Simulation summary

| Compound | Space group | System | Method | Remark | Result |
|---|---|---|---|---|---|
| Ba2N2Te | C2/c | - | r2SCAN+rVV10 shifted to the HSE06 gap | - | α_dir(589 nm) 27 per μm |
| tetragonal Sc5CoIn4 | P4/mmm, no. 123 | - | r2SCAN + SOC | - | magnetocrystalline anisotropy energy per unit volume -0.0013 MJ/m³; MAE -0.0017 meV per magnetic atom |
| orthorhombic SrY2O4 | Cmcm, no. 63 | Gd atom occupying an Y lattice site, growth conditions most conducive to defect formation | r2SCAN with HSE06 band edges | - | charge-state 0 formation energy (E_F at the VB maximum) 0.04 eV |
| monoclinic Ba4GeO | C2/c, no. 15 | - | DFT-r2SCAN | - | heat of formation -1.20 eV atom⁻¹ |
| tetragonal Heusler Rh2FeSb | - | - | r2SCAN + SOC | - | magnetocrystalline anisotropy energy per unit volume 0.0077 MJ/m³; MAE 0.0029 meV per magnetic atom |
| chalcopyrite BeSiN2 | I-42d | - | DFT-r2SCAN | signs depend on the cell's orientation | r41 (electronic contribution) -0.36 pm/V; r63 (electronic contribution) -0.37 pm/V |
| monolayer PdS2 on 1T-TaSe2 | - | - | r2SCAN+rVV10 | - | sheet-induced vacuum level shift -0.053 eV |
| orthorhombic K2PtAs2 | Cmcm, no. 63 | - | r2SCAN + SOC | The undoped crystal's own electrons and holes change the coefficient by 10 μV/K or more up to 10¹⁸ per cm³ at 300 K, up to 10²⁰ at 600 K and up to 10²⁰ at 900 K, and the second set's often at heavier doping and lower temperature too. Those values, of which some even have their sign reversed, hang on the gap, and on giving electrons and holes the same relaxation time. r2SCAN usually makes a gap too narrow | intrinsic Seebeck coefficient at room temperature with DOS scattering 246 μV K⁻¹; intrinsic Seebeck coefficient at 600 K with DOS scattering 200 μV K⁻¹ |